Computed values

tetragonal ordered ZnS0.75Se0.25 [P-4m2] by PBEsol → c33 101.7 GPa, c44 45.08 GPa, polycrystalline Poisson's ratio ν (Hill average) 0.310, longitudinal wave speed cL in a polycrystal 5.112 km s⁻¹, vt (polycrystal) 2.683 km s⁻¹, θD from the mean sound velocity 329.0 K
tetragonal Bi2SnMg [I-42d], at a pressure of 3 GPa by TPSS → mean atomic volume 36 Å3/atom
tetragonal Cd2Co2AuRhTa2 [P-4m2], +3% (110) biaxial strain, out-of-plane dimension fixed by PBEsol → calculated E_gap 0.0 eV
trigonal CaBa2Te3 [P-3m1] by HSE06 → ΔHf -2.0 eV/atom
tetragonal CoMoZr4 [I422], in the Zr4FeCo lattice by MS2 → density of electronic states g(E) within roughly 0.2 eV on either side of the Fermi level 1.163 states/eV per atom
trigonal Mo2Nb2CN3 [P3m1], +2.4% strain applied along the [0001] axis by PBEsol → calculated E_gap 0.0 eV
orthorhombic VTiW2O8 [Cmmm] by HSE06 (remark: not the ground state) → density of electronic states g(E) within roughly 0.4 eV on either side of the Fermi level 0.128 states/eV per atom, near-EF spin polarization 10.07 %, highest spin magnetic moment among all atomic sites 1.614 μ_B
monoclinic SbTeSe4 [P2/m] by rev-vdW-DF2 → density of electronic states g(E) within roughly 0.4 eV on either side of the Fermi level 0.367 states/eV per atom, configurational energy (C2/c ordering taken as zero) -0.402 meV per atom
RhBiSe [P213], at 6 GPa by mTASK → optical transition energy (median) 2.628 eV
trigonal PdSnTe3Se [P3m1], +1.5% (0001) biaxial strain, out-of-plane dimension fixed by r²SCAN → average distance from each atom to its closest neighbor 2.824 angstrom, distance from tellurium to the closest atom in its first coordination shell 2.711 angstrom, longest center-to-vertex distance in the Te coordination polyhedron 3.631 angstrom
monoclinic C4MnNS5 [C2/c], at a pressure of 1 GPa by rVV10 → orientationally averaged effective hole mass (harmonic average) 1.407 m_e
rhombohedral PrRbS2 [R-3m], +0.75% (0001) biaxial strain by PBEsol (remark: doubtful: the cell may not be fully relaxed) → strain energy 0.974 meV per atom, mean in-plane stress σ∥ (positive = tensile) 0.724 GPa
tetragonal Ni2Fe2Co3Mn [P-4m2], in the MnCo3Pt2Ni2 lattice by LDA → density of electronic states g(E) within roughly 0.2 eV on either side of the Fermi level 1.456 states/eV per atom, near-EF spin polarization -12.63 %, highest spin magnetic moment among all atomic sites 2.512 μ_B, E_MCA (positive: easy axis, negative: easy plane) -0.006 meV per atom, K_MCA (> 0 for an easy axis) -0.084 MJ/m³, orbital magnetic moment of the most magnetic element 0.018 μ_B
Ba2IrO6 [Fm-3m] by PBEsol → mean atomic volume 15 Å3/atom
triclinic C14H8Fe2N6O4S4 [P-1], at a pressure of 4 GPa by TM → net spin moment 0.1 μB/atom
hexagonal Ni7Zr [P-6m2], in the TaNi7 lattice by PBEsol → net spin moment 0.1 μB/atom
tetragonal Al2CoIr [P4/mmm], in the IrCoGa2 lattice by PBEsol → density of electronic states g(E) within roughly 0.2 eV on either side of the Fermi level 0.332 states/eV per atom, average Fermi velocity 3.779 10⁵ m/s, near-EF spin polarization 14.46 %, highest spin magnetic moment among all atomic sites 0.252 μ_B
tetragonal Pd3AuY2 [P4mm] by HSE06 → lowest ω_opt(Γ) (< 0 if imaginary) 53.88 1/cm
monoclinic ordered RuAs1.5P0.5 [Pm], +1.2% (001) biaxial strain by PET-OMAD-S (machine-learned potential) → mean atomic volume 16 Å3/atom
Au4Ag2Sn3 [C2/m] by vdW-DF-cx (remark: doubtful: it relaxed to a cell whose proportions differ from the given one's by over 8%) → density of electronic states g(E) within roughly 0.2 eV on either side of the Fermi level 0.307 states/eV per atom
monoclinic Al2SSe2 [Cc], +0.5% strain applied along the [001] axis by r²SCAN → electron effective mass 0.27 m_e
orthorhombic Zn2Ca2Sr3Ba5 [Imm2] by HSE06 → density of electronic states g(E) within roughly 0.4 eV on either side of the Fermi level 1.006 states/eV per atom
Li3WO3H3 [R3] by PBEsol → c33 71.07 GPa, c44 16.02 GPa, polycrystalline Poisson's ratio ν (Hill average) 0.290, longitudinal wave speed cL in a polycrystal 4.366 km s⁻¹, vt (polycrystal) 2.374 km s⁻¹, θD from the mean sound velocity 367.1 K
monoclinic HgAu2GeS3Se [Cm] by HSE06 (remark: doubtful: it relaxed to a cell whose proportions differ from the given one's by over 8%) → electron effective mass 0.48 m_e
trigonal SnFe2 [P-3m1] by LDA → net spin moment 1.3 μB/atom
Cu3Sn [P63/mmc] by OFR2 (remark: doubtful) → density of electronic states g(E) within roughly 0.2 eV on either side of the Fermi level 0.290 states/eV per atom
triclinic C5H5NTe3 [P-1], +1.2% (001) biaxial strain by HSE06+D3(BJ) → calculated E_gap 0.8 eV
Rh3GaGe2 [P6/mmm] by MACE-MPA-0 (machine-learned potential) → ΔHf -0.5 eV/atom
tetragonal Al5Ir2Ta [I4/mmm], in the TaCo2Al5 lattice by HSE06 → bulk modulus 261 GPa
tetragonal CuBSeS [P-4] by PBEsol → electron effective mass 0.48 m_e
hexagonal Al3ZnNiPtZr3 [P-6] by PBEsol → mean atomic volume 17 Å3/atom
Na2PbHfSe4 [P2/m] by r²SCAN → ΔHf -1.3 eV/atom